DFT results

Formula; Case; Functional; Remark; Defect segregation energy, E_seg, from the NiAl bulk to the boundary (negative for attraction) [eV]
diffusion of the Ni vacancy along the Σ9 (221)[1-10] symmetric tilt grain boundary in CsCl-type NiAl; -; DFT-r2SCAN; not checked against measurements; -0.11
diffusion of the Al vacancy along the metastable form of the coincidence interface of NiAl(110) with N-terminated wurtzite AlN(000-1); matched at 8:11 surface cells, rotated by 12.4°, AlN strained by 3.7% and -2.7%; RPBE; "the same calculation in r2SCAN missed its lab check; an idealized interface; the clean interface may be only metastable"; -1.45
diffusion of the Al vacancy along the coincidence interface of NiAl(110) with Ta-terminated WC-type TaN(0001); matched at 13:20 surface cells, rotated by 16.1°, TaN strained by 1.5% and -0.6%; DFT-PBEsol; "the same calculation in r2SCAN missed its lab check; an idealized interface; may depend on the cell's width"; -1.27
diffusion of the Ni self-interstitial along the coincidence interface of NiAl(110) with Ru(0001); matched at 8:15 surface cells, rotated by 30°, Ru strained by -0.2% and -2.2%; DFT-PBEsol; "the same calculation in r2SCAN missed its lab check; an idealized interface"; -1.98